{"compound": "MoTaN2", "space_group": "P-3m1, No. 164", "method": "WC", "electronic density of states near the Fermi level (within about 0.2 eV) [states/eV per atom]": 0.385, "Fermi-surface average of vF [10⁵ m/s]": 6.241}
{"compound": "CoNi5", "space_group": "Cmmm", "system": "(100) surface, 10.4 Å film", "method": "r2SCAN+rVV10", "electronic density of states near the Fermi level (within about 0.2 eV) [states/eV per atom]": 0.980, "spin polarisation near the Fermi level [%]": -76.22, "maximum site-projected spin moment [μ_B]": 2.130}
{"compound": "Al2ZnBa2", "space_group": "Immm, No. 71", "system": "(010) surface, thickness t = 10.3 Å", "method": "HSE06", "electronic density of states near the Fermi level (within about 0.2 eV) [states/eV per atom]": 0.720}
{"compound": "La3Ag2Ga4", "space_group": "C2/m", "system": "(010) surface, 9.2 Å film", "method": "r²SCAN", "electronic density of states near the Fermi level (within about 0.2 eV) [states/eV per atom]": 0.697}
{"compound": "Al3CuPd2", "space_group": "P-3m1, No. 164", "system": "(11-20) surface, thickness t = 4.3 Å", "method": "LDA", "electronic density of states near the Fermi level (within about 0.2 eV) [states/eV per atom]": 0.336}
{"compound": "SnZnYb", "system": "(11-20) film, approx. thickness 9 Å, In instead of the outermost Sn", "method": "HSE06", "remark": "doubtful", "electronic density of states near the Fermi level (within about 0.2 eV) [states/eV per atom]": 0.467}
{"compound": "VPd3", "space_group": "P63/mmc", "system": "(0001) surface, 4.4 Å film", "method": "r²SCAN", "electronic density of states near the Fermi level (within about 0.2 eV) [states/eV per atom]": 0.725, "spin polarisation near the Fermi level [%]": 62.32, "maximum site-projected spin moment [μ_B]": 2.019}
{"compound": "AlTaTiN", "space_group": "P-6m2, No. 187", "system": "(11-20) surface, thickness t = 4.5 Å", "method": "HSE06", "electronic density of states near the Fermi level (within about 0.2 eV) [states/eV per atom]": 0.395}
{"compound": "Mg5Au6Ga", "space_group": "Immm", "system": "(001) surface, 6.9 Å film", "method": "GGA-PBEsol", "electronic density of states near the Fermi level (within about 0.2 eV) [states/eV per atom]": 0.357}
{"compound": "AlCuNi2", "space_group": "I-4m2, No. 119", "system": "(100) surface, thickness t = 7.1 Å", "method": "optB88-vdW", "electronic density of states near the Fermi level (within about 0.2 eV) [states/eV per atom]": 0.732}
{"compound": "Ag3Au8", "system": "(100) film, slab thickness ca. 13 Å, Miller indices {510} in the underlying cubic lattice, Hg substitution at the outermost Au positions", "method": "WC", "electronic density of states near the Fermi level (within about 0.2 eV) [states/eV per atom]": 0.256}
{"compound": "AgPdZr", "space_group": "I4mm, No. 107", "system": "(110) surface, thickness t = 4.9 Å", "method": "HSE06", "electronic density of states near the Fermi level (within about 0.2 eV) [states/eV per atom]": 0.608}
{"compound": "Cu5AgPt4", "space_group": "P4/mmm, No. 123", "system": "(101) surface, thickness t = 8.1 Å", "method": "HISS", "electronic density of states near the Fermi level (within about 0.2 eV) [states/eV per atom]": 0.291}
{"compound": "GeSiCSn", "space_group": "Pmm2, No. 25", "system": "(010) surface, thickness t = 9.4 Å", "method": "HSE06", "electronic density of states near the Fermi level (within about 0.2 eV) [states/eV per atom]": 0.266}
{"compound": "SnNb8", "space_group": "I4/mmm, No. 139", "method": "MS-B86bl", "electronic density of states near the Fermi level (within about 0.2 eV) [states/eV per atom]": 1.117}
{"compound": "Nb2C", "space_group": "P-3m1, No. 164", "system": "(11-20) surface, thickness t = 4.7 Å", "method": "optB88-vdW", "electronic density of states near the Fermi level (within about 0.2 eV) [states/eV per atom]": 0.900}
{"compound": "YAsO", "space_group": "Imm2, No. 44", "system": "(100) surface, thickness t = 9.8 Å", "method": "HSE06", "remark": "doubtful: the cell's symmetry or starting geometry may have kept it from a lower structure", "electronic density of states near the Fermi level (within about 0.2 eV) [states/eV per atom]": 0.338}
{"compound": "Si4C3Ge", "space_group": "Pmn2_1, No. 31", "system": "(010) surface, thickness t = 11.5 Å", "method": "LDA", "electronic density of states near the Fermi level (within about 0.2 eV) [states/eV per atom]": 0.239}
{"compound": "BiHfMg", "system": "(100) film, thickness ≈ 11 Å, indexed as {110} in the underlying tetragonal cell", "method": "LDA", "electronic density of states near the Fermi level (within about 0.2 eV) [states/eV per atom]": 0.478}
{"compound": "TlMg2", "space_group": "P-62m, No. 189", "system": "(10-10) surface, thickness t = 14.1 Å", "method": "HSE06", "remark": "doubtful", "electronic density of states near the Fermi level (within about 0.2 eV) [states/eV per atom]": 0.267}
{"compound": "ZrScGe4", "space_group": "Amm2, No. 38", "method": "GGA-PBEsol", "electronic density of states near the Fermi level (within about 0.2 eV) [states/eV per atom]": 0.289}
{"compound": "InMgSr3", "space_group": "Cmcm, No. 63", "system": "(001) surface, thickness t = 5.8 Å", "method": "LDA", "electronic density of states near the Fermi level (within about 0.2 eV) [states/eV per atom]": 0.820}
{"compound": "Ir6VTi5", "space_group": "Immm, No. 71", "system": "(001) surface, thickness t = 12.1 Å", "method": "vdW-DF-cx", "electronic density of states near the Fermi level (within about 0.2 eV) [states/eV per atom]": 0.966, "spin polarisation near the Fermi level [%]": -9.89, "maximum site-projected spin moment [μ_B]": 0.917}
{"compound": "Ni2PtCo", "space_group": "P4mm, No. 99", "method": "HSE06", "electronic density of states near the Fermi level (within about 0.2 eV) [states/eV per atom]": 0.426, "spin polarisation near the Fermi level [%]": -47.51, "maximum site-projected spin moment [μ_B]": 2.203}